First-principles data

At the DFT-r2SCAN level, In2Al3Sb5 (I-4m2) shows an enthalpy of formation of -0.24 eV per atom.

According to DFT-HSE06, Ta2VCN2 (Pm) has an enthalpy of formation of -0.85 eV per atom.

According to AM05, ordered Mg0.25Zn0.75S0.75Se0.25 (R3m) has an enthalpy of formation of -0.86 eV per atom.

At the MS0 level, SrPdZn4 (F-43m) shows an enthalpy of formation of -0.28 eV per atom.